First-principles data

Within r²SCAN ΔSCF on r²SCAN+rVV10 geometries, an I atom (bonded to Ta; one of 5 alike) of intact adsorbed TaI5 on α-cristobalite SiO2(101) with 4.9 single silanols per nm² (coverage 0.61 per nm²) (remark: not checked against measurements) is found to have an I 3d5/2 CLS relative to gas-phase TaI₅ (I bonded to Ta, averaged over 5 atoms) of -0.71 eV, a ΔEIS(I 3d5/2) relative to I bonded to Ta in gaseous TaI₅, averaged over 5 such I atoms of -0.06 eV and a ΔEFS(I 3d5/2) relative to the mean over 5 I atoms bonded to Ta in gaseous TaI₅ of -0.65 eV.
Within HSE06 ΔSCF on r²SCAN+rVV10 geometries, an I atom (in I3Ti; bonded to Ti; accepting an H bond from O; one of 3 alike) of the adsorbed product of the step O-H* + TiI4 → O-TiI3* + HI on surface-hydroxylated anatase TiO₂(001) (4.7 OH_t/nm²) (coverage = 0.78/nm2) (remark: not checked against measurements; the real surface's full reconstruction is left out; the product may have lower forms) is found to have a core-level I 3d5/2 binding-energy shift (relative to I bonded to Ti in gaseous titanium tetraiodide) of -1.77 eV.
An I atom (bonded to Ti, and to Co and Si of the surface; one of 2 alike) of intact adsorbed TiI4 on bare CoSi₂(111) slab whose topmost trilayer is Si–Co–Si (coverage = 0.91/nm2) was studied in r²SCAN ΔSCF on r²SCAN+rVV10 geometries (remark: not checked against measurements; partly dissociated, with a bond stretched by over 18%; at best metastable, as a reacted form is lower), where its core-level I 3d5/2 binding-energy shift (relative to I bonded to Ti in gaseous titanium tetraiodide, after adding the adsorbate-free surface's work function) equals -1.15 eV, its initial-state part of the I 3d5/2 shift (relative to I bonded to Ti in gaseous titanium tetraiodide, after adding the adsorbate-free surface's work function) equals 1.22 eV and its final-state (screening) part of the I 3d5/2 shift (relative to I bonded to Ti in gaseous titanium tetraiodide, after adding the adsorbate-free surface's work function) equals -2.37 eV.
Within PBEsol ΔSCF on r²SCAN+rVV10 geometries, an I atom (in I3Ti; bonded to Ti, and to Ir of the surface; one of 2 alike) of reacted TiI4 (split into I3Ti (on Ir and O) and I (on Ir)) on 0.25 ML O(fcc)/Ir(111)-(2×2) (coverage = 0.98/nm2) (remark: not checked against measurements; other products may be lower) is found to have a core-level I 3d5/2 binding-energy shift (relative to I bonded to Ti in gaseous titanium tetraiodide, after adding the adsorbate-free surface's work function) of -1.40 eV.